Calculated properties

W on Hf's site in HfO2 (Pca21) (charge -3, spin 1/2, about C1 symmetry, nucleus: O with 1 W at 2.03 Å and 3 Hf at 2.04 to 2.86 Å, 2.03 Å from the atom with the most spin) was studied in r2SCAN on HSE06 geometries (remark: the electron may be partly the host's own), where its Voronoi spin population of the atom equals 0.056 electrons. The band of the Si-O stretch of OH bonded to Si (mixed with the bend of OH bonded to Si; motion of the slab's own bonds; one mode per cell) at the reacting site after the step O-HfCl3* + H → O-HfCl2* + HCl (earlier: HfCl4 binds at O-H and loses Cl as HCl) on α-cristobalite SiO2(101) with a single-silanol density of 4.9 nm⁻² (1.6 nm² cell) was studied in r2SCAN+rVV10 (remark: the product may have lower forms; less sure, as it couples to atoms that were held), where its contrib. of named motion to band equals 55 %.